Simulation summary

LAK on r2SCAN geometries run on amorphous phase of InGaZnO4 (270 K/ps quench), O atom (bonded to 2 In and 2 Ga; 3.47 Å from the defect) at interstitial H (charge -1; as a hydroxyl; nearest metals Ga at 2.4 Å, In at 2.6 Å, In at 2.6 Å, Zn at 3.0 Å and Ga at 3.2 Å) (remark: such values missed their lab check; a learned potential made the glass; it may ionize in a larger cell; metals trap two of the electrons, and in HSE06 such forms are almost never as stable as charge +1; includes a lasting rearrangement of the glass; the sign means little, as η is near 1) finished: ¹⁷O quadrupolar coupling constant C_Q = -2.57 MHz